Simulation summary

We ran r2SCAN meta-GGA on RbBi3O4I2 (No. 38) and found that its K_0 is 36 GPa.
We ran r2SCAN+rVV10 on LaNi (No. 63) and found that its K_0 is 58 GPa.